Calculated properties

rev-vdW-DF2 run on Nb in place of one Ni atom in the top plane of the Ni-terminated δ-Ni2Si(100) surface, axes b < a < c finished: vertical position of Nb above the clean surface's outermost atoms = 0.34 Å, distance of Nb from the ideal lattice position = 0.34 Å, distance between Nb and the closest Si atom = 2.52 Å, distance between Nb and the closest Ni atom = 2.61 Å, Bader charge of the niobium atom = 0.85 e, largest host-lattice atomic displacement u_max = 0.22 Å
rev-vdW-DF2 run on substitutional Nb on one Si site 0.4 Å below the Si-terminated ZrSi2(021) surface, axes c < a < b, Nb relaxes off the site (remark: metastable, as a structure with a displaced host atom lies lower) finished: vertical position of Nb above the clean surface's outermost atoms = 0.02 Å, distance of Nb from the ideal lattice position = 0.96 Å, distance between Nb and the closest Si atom = 2.46 Å, distance between Nb and the closest Zr atom = 2.75 Å, Bader charge of the niobium atom = 0.26 e, largest host-lattice atomic displacement u_max = 0.35 Å
rev-vdW-DF2 run on Nb_Ti defect 1.3 Å beneath the Al-terminated (110) surface of Al3Ti finished: vertical position of Nb above the clean surface's outermost atoms = -1.28 Å, distance of Nb from the ideal lattice position = 0.03 Å, distance between Nb and the closest Al atom = 2.71 Å, Bader charge of the niobium atom = -0.27 e, largest host-lattice atomic displacement u_max = 0.03 Å